DFT results

Compound & Space group & Case & expt. & Method & Remark & Result \\
\hline
As1 Ga4 N1 P2(11-20) & #156 & 3.7 Å film & - & DFT (LDA) & doubtful: it includes the strain energy of another functional's geometry & E_surf 0.47 J/m² \\
Ba2 Hg1 S3 & #62 & - & - & r²SCAN+rVV10 & - & calculated widest band gap in the vicinity of the Fermi level 1.779 eV; calculated energy of the lowest unoccupied state relative to the highest occupied state 1.779 eV \\
ordered Ba0.5Sr0.5Te(110) & #123 & 17.0 Å film & - & DFT-HSE06 & - & average nearest-neighbor distance 3.381 Å; film thickness (nucleus to nucleus) 13.98 Å; smallest interatomic separation 3.277 Å \\
alpha-cristobalite silicon(IV) oxide(001) & - & 12.3 Å film & SiO2 (amorphous): electron affinity = 0.9 eV (300 K, approximate) & PBEsol+D3(BJ) & - & CBM depth below vacuum 4.21 eV \\
Sc4C2F & R-3m & - & - & DFT-PBEsol & - & formation energy from the elements -1.19 eV atom⁻¹ \\
As1 Np1 Te1(100) & #129 & 8.1 Å film & - & DFT-PBEsol & - & net magnetization 1.25 μB/atom \\
Cl1 Hg1 Tl1(100) & #129 & 4.4 Å film & - & DFT-r2SCAN & - & film thickness (nucleus to nucleus) 2.402 Å; smallest interatomic separation 2.933 Å \\
LiAlSi & F-43m & As substituting for Si, 1 in 16 & - & DFT-r2SCAN & - & a 5.918 Å; average of the 8 shortest interatomic distances from the doping site 2.625 Å; change in average atomic volume 0.000 % \\
In3 Sc2 Te6 Y1 & #12 & Sb on the Te site (site 1 of 2), 1 in 18 & - & DFT-r2SCAN & - & a 7.455 Å; b-axis lattice constant 12.89 Å; cell parameter along the c axis 8.263 Å; average of the 6 shortest interatomic distances from the doping site 3.064 Å; change in average atomic volume -0.821 % \\
ordered Y3In0.75Al0.25 & #123 & - & - & DFT-HSE06 & - & density of states N(E) averaged over approximately E_F ± 0.4 eV 1.070 states/eV per atom \\
Al1 Hf3 N2 & #194 & Ge on the Al site, 1 in 8 & - & rMS-RPBEl & - & density of states N(E) averaged over approximately E_F ± 0.4 eV 0.310 states/eV per atom \\
tristrontium diarsenide & #71 & - & - & DFT-HSE06 & - & calculated smallest valence-to-conduction band gap at the same k-point 0.813 eV \\